Computed values

Formula; Space group; Method; Result
trigonal SnGeSiO6; P312, No. 149; DFT (r2SCAN); "Fröhlich α (electrons) 1.20; polaron binding energy for electrons 105 meV; polaronic electron mass 0.36 m₀; mean LO phonon frequency ωLO 86 meV"
triclinic BaGa2GeS6 (BGGS); P1, No. 1; DFT (r2SCAN); "Fröhlich α (electrons) 3.61; polaron binding energy for electrons 81 meV; mean LO phonon frequency ωLO 21 meV"
half-Heusler FeZrTe; -; DFT (r2SCAN); "Fröhlich α (electrons) 0.430; polaron binding energy for electrons 17 meV; polaronic electron mass 0.86 m₀; hole–LO-phonon Fröhlich coupling αh 0.456; binding energy E_pol of a hole polaron 18 meV; polaron mass for holes 1.1 m₀"
trigonal Pr2O2Se (praseodymium oxyselenide); P-3m1, No. 164; DFT (r2SCAN); "Fröhlich α (electrons) 1.61; polaron binding energy for electrons 80 meV; polaronic electron mass 0.84 m₀; hole–LO-phonon Fröhlich coupling αh 2.04; binding energy E_pol of a hole polaron 103 meV; polaron mass for holes 1.5 m₀"